## 4H-SiC in P6_3mc, no. 186, N–N defect pair (N_i–N_i), 4H polytype, charge 0, C1 symmetry, local vibrational mode: the 5th highest of 5 found about its light atoms, in a phonon gap
r2SCAN results
fraction of the mode's kinetic energy on the defect N atom that is farther from its nearest C: 0.02

## diamond cubic Si in Fd-3m, Ga on Si's site next to interstitial F, charge 0, C1 symmetry, local vibrational mode: the only one, mainly a stretch of Si-F
r2SCAN results
proportion of the vibrational mode's kinetic energy localised on the fluorine of the defect: 0.68
fraction of the mode's kinetic energy on a Si atom 1.65 Å from the defect's F atom: 0.32
angular deviation from ⟨111⟩ of the motion of the fluorine atom in the defect: 6 deg